At the r²SCAN+rVV10 level, CuC4N10H10Br2 (P-1) shows an effective density of states for holes at T = 300 K of 6.7e+20 cm⁻³, a separation of the two highest valence bands in the VBM spin channel of 0.21 eV and an energy offset to the valence-band maximum of the other spin channel of 0.11 eV. According to DFT-r2SCAN, Au5Zn4Ga (P4/mmm) has a first-neighbor distance r(Au–Zn) of 2.72 Å and a first-neighbor distance r(Au–Ga) of 2.82 Å. At the DFT-r2SCAN level, Sc6Cu2Al (Immm) shows a DOS at the Fermi level of 0.80 per eV per atom. At the r²SCAN+U level, Mn3Fe2W(PO4)6 (P1) shows a B_0 of 98 GPa. At the DFT-r2SCAN level, SrPd2As2 (I4/mmm) shows an As quadrupolar coupling magnitude of 105 MHz and a highest nuclear quadrupole resonance frequency of arsenic of 52.3 MHz. According to DFT-r2SCAN, Ta2Ni2Ir (P4/mbm) has a ħω_p of 3.39 eV, a Fermi-surface rms average of v_F of 4.44 ×10⁵ m/s, an electrical resistivity times electron MFP of 19.3 ×10⁻¹⁶ Ω m², a min. plasma freq. of 2.46 eV, a max. plasma freq. of 4.73 eV and a figure of merit ρλ along the optimal transport axis of 10.2 ×10⁻¹⁶ Ω m². According to DFT-r2SCAN, Li2BaV2O7 (R32) has an electric field gradient (EFG) V_zz at lithium nuclei of 0.35 ×10²¹ V/m², a η_Q(Li) of 0.00, a Li quadrupolar coupling magnitude of 0.340 MHz, a highest nuclear quadrupole resonance frequency of lithium of 0.170 MHz, an electric field gradient (EFG) V_zz at barium nuclei of -5.01 ×10²¹ V/m² and a η_Q(Ba) of 0.00. According to DFT-r2SCAN, La3FeSi3 (C2/m) has a cell volume per atom of 24 A^3/atom. According to r²SCAN+rVV10 shifted to the HSE06 gap, Rb2PoCl4 (I4/mmm) has a RI at 589 nm (polarization ⊥ c) of 1.98 and an index of refraction along c at a wavelength of 589 nm of 1.67. At the DFT-r2SCAN level, CaCuHg2F8 (P-1) shows a cell volume per atom of 14 A^3/atom. At the DFT-r2SCAN level, SrCrHO2 (P4/mmm) shows an E_f of -2.1 eV/atom. According to r²SCAN+U+rVV10 shifted to the HSE06 gap, TlMnFeCl6 (P312) has a long-wavelength refractive index of 1.96, a high-frequency dielectric constant of 3.84, a RI at 589 nm of 2.23, a birefringence Δn at long wavelengths of 0.000, a refractive-index anisotropy at 589 nm of 0.035 and a photon energy at which the direct absorption coefficient reaches 1 μm⁻¹ of 2.10 eV.